First-principles data

rVV10 run on V4Se4Br3Cl (Cm) (remark: doubtful: the cell and its end members may not have kept one structure) finished: mixing energy relative to VSeBr and VSeCl in the P21/m structure = -6.369 meV/atom
r2SCAN+D3(BJ) run on monoclinic ordered VSeBr0.5Cl0.5 (No. 6) (remark: doubtful: the cell and its end members may not have kept one structure) finished: mixing energy relative to VSeBr and VSeCl in the P21/m structure = 3.446 meV/atom